orthorhombic intermetallic FePtNi2 in No. 47 by r²SCAN+rVV10 → magnetic moment 1.2 μB per atom
cubic Ca1 Fe1 O6 Sr1 Ta1 in No. 216 by SCAN → magnetic moment 0.5 μB per atom
tetragonal strontium ruthenium lead oxide (Sr2RuPbO6) in No. 123, in the Ba2RuPbO6 lattice by GGA-PBEsol → magnetic moment 0.3 μB per atom
orthorhombic intermetallic FePd3 in No. 47 by SCAN → magnetic moment 1.0 μB per atom; vs observed: FePd3 (Cu3Au type, Pm-3m): saturation moment per atom 1 μB (approximate value)